Q: What does r2SCAN meta-GGA give for tetragonal YPdAl5 (P4/mmm)?
A: The energy of formation is -0.56 eV/atom.

Task: estimate the MACE-MPA-0 (machine-learned potential) result for KNaLiAs (R3m).
Answer: elastic constant C44 7.39 GPa, Poisson's ratio (Hill average) 0.235, longitudinal speed of sound in a polycrystal 3.674 km/s, transverse speed of sound in a polycrystal 2.161 km/s and elastic Debye temperature 232.4 K

Task: estimate the r2SCAN meta-GGA result for tetragonal MgScNO (P4/mmm) (-2.4% uniaxial strain parallel to [001]).
Answer: lattice constant a 3.134 Å, lattice constant c 4.265 Å, density 3.936 g/cm³, mean distance to the nearest neighbour 2.133 Å, shortest distance from O to its first shell of neighbours 2.133 Å and longest distance from O to its first shell of neighbours 2.216 Å

Task: estimate the GAM result for tetragonal In3Au4Zn (P4/mmm).
Answer: energy of formation -0.11 eV/atom

Q: What does PET-OMat-S (machine-learned potential) give for CsReCl6 (R-3)?
A: The energy of formation is -1.21 eV/atom.

Q: What does HSE06 hybrid DFT give for tetragonal Fr5CuO2Te (P4/mmm) (ε_biax = -1% in the (110) plane)?
A: The theoretical band gap is 1.49 eV.

Task: estimate the vdW-DF-cx result for tetragonal CuHg2GaS4 (I-4).
Answer: energy of formation -0.52 eV/atom

Task: estimate the M08-HX result for monoclinic KRbPdO2 (C2/m).
Answer: theoretical band gap 6.53 eV